Computed values

At the RPBE + defect scattering theory level, Ag on Cu's site in Cu in Fm-3m shows a Δρ_0/c in the dilute limit of 0.096 μΩ cm per at.%.